Calculated properties

Crystal; Space group; Method; Remark; Alloy formation enthalpy from the Cm parent compounds Ba2SiSe5 and Ba2SiS5 [meV per atom]
Ba2SiSe2S3; Cm; AM05; doubtful: it includes the strain energy of another functional's geometry; -17.78